{"formula": "Cd6HgSe7", "sg": "R3m", "xc": "r2SCAN", "a [Å]": 4.344, "c-axis lattice parameter [Å]": 74.40}
{"formula": "Na2BiSbTe4", "sg": "P2/m", "case": "silicon substituting for antimony, 1 in 4", "xc": "r2SCAN", "a [Å]": 7.635, "unit-cell parameter b [Å]": 4.405, "c-axis lattice parameter [Å]": 8.000, "average bond length at the dopant site (6 nearest neighbors) [Å]": 2.884, "change in average atomic volume [%]": -1.614}
{"formula": "Ba2CuO3", "sg": "Immm", "case": "nitrogen substituting for oxygen (next to 2 Cu), 1 in 15", "xc": "r2SCAN", "a [Å]": 3.786, "unit-cell parameter b [Å]": 4.195, "c-axis lattice parameter [Å]": 12.98, "average bond length at the dopant site (2 nearest neighbors) [Å]": 1.979, "change in average atomic volume [%]": 0.975}
{"formula": "Sc6P2As3Sb", "sg": "C2/m", "case": "Ge substituting for P, 1 in 6", "xc": "r2SCAN", "a [Å]": 16.95, "unit-cell parameter b [Å]": 3.883, "c-axis lattice parameter [Å]": 7.813, "average bond length at the dopant site (6 nearest neighbors) [Å]": 2.750, "change in average atomic volume [%]": 0.596}
{"formula": "V2ZnN", "sg": "P6_3/mmc", "xc": "r2SCAN", "a [Å]": 2.869, "c-axis lattice parameter [Å]": 12.92, "calculated density [g/cc]": 6.536, "average nearest-neighbor distance ⟨dNN⟩ [Å]": 2.161, "shortest interatomic distance d_min [Å]": 1.975}
{"formula": "AgNCO", "sg": "P2_1/m", "case": "nickel substituting for silver, 1 in 8", "xc": "rev-vdW-DF2", "a [Å]": 3.990, "unit-cell parameter b [Å]": 5.669, "c-axis lattice parameter [Å]": 5.539, "average bond length at the dopant site (2 nearest neighbors) [Å]": 1.915, "change in average atomic volume [%]": -2.874}
{"formula": "La5Ag2Sb", "sg": "I4/mcm", "case": "copper substituting for silver, 1 in 8", "xc": "r2SCAN", "a [Å]": 8.565, "c-axis lattice parameter [Å]": 13.51, "average bond length at the dopant site (9 nearest neighbors) [Å]": 3.169, "change in average atomic volume [%]": -0.667}
{"formula": "V2Ru3Ir3", "sg": "P-6m2", "xc": "r2SCAN", "a [Å]": 5.414, "c-axis lattice parameter [Å]": 4.285}
{"formula": "AgCu3Al6", "sg": "P3m1", "case": "palladium substituting for copper (site 1 of 3), 1 in 12", "xc": "r2SCAN", "a [Å]": 4.174, "c-axis lattice parameter [Å]": 10.20, "average bond length at the dopant site (11 nearest neighbors) [Å]": 2.657, "change in average atomic volume [%]": 0.579}
{"formula": "In4AlP3As2", "sg": "Cm", "case": "Ge substituting for As, 1 in 6", "xc": "r2SCAN", "a [Å]": 7.219, "unit-cell parameter b [Å]": 20.89, "c-axis lattice parameter [Å]": 4.150, "average bond length at the dopant site (4 nearest neighbors) [Å]": 2.558, "change in average atomic volume [%]": 0.164}
{"formula": "CaBi2O6", "sg": "P42/mnm", "xc": "r2SCAN", "a [Å]": 5.013, "c-axis lattice parameter [Å]": 10.11}
{"formula": "Cs3AgF4", "sg": "Immm", "xc": "HSE06", "a [Å]": 4.118, "unit-cell parameter b [Å]": 6.989, "c-axis lattice parameter [Å]": 14.00, "calculated density [g/cc]": 4.802, "average nearest-neighbor distance ⟨dNN⟩ [Å]": 2.607, "shortest interatomic distance d_min [Å]": 2.347}
{"formula": "Zn5NiSe8", "sg": "F-43m", "xc": "r2SCAN", "a [Å]": 10.53, "calculated density [g/cc]": 5.792, "average nearest-neighbor distance ⟨dNN⟩ [Å]": 2.406, "avg. distance from Zn to its 4 NNs [Å]": 2.538}
{"formula": "ScIn2AlN4", "sg": "P3m1", "xc": "r2SCAN", "a [Å]": 3.438, "c-axis lattice parameter [Å]": 10.96}
{"formula": "SrCaAgBi", "sg": "F-43m", "case": "tin substituting for bismuth, 1 in 8", "xc": "r2SCAN", "a [Å]": 7.815, "average bond length at the dopant site (8 nearest neighbors) [Å]": 3.355, "change in average atomic volume [%]": -1.032}
{"formula": "Hf2S3Se", "sg": "P3m1", "case": "Ta substituting for Hf (site 4 of 4), 1 in 12", "xc": "r2SCAN+D3(BJ)", "a [Å]": 3.635, "c-axis lattice parameter [Å]": 23.86, "average bond length at the dopant site (6 nearest neighbors) [Å]": 2.543, "change in average atomic volume [%]": -1.304}